Simulation summary

Compound	Method	Remark	Electron injection barrier [eV]	Hole injection barrier [eV]
ZrMo2 on H-terminated diamond(001)	r2SCAN with HSE06 band edges	this method failed its lab check	3.87	1.43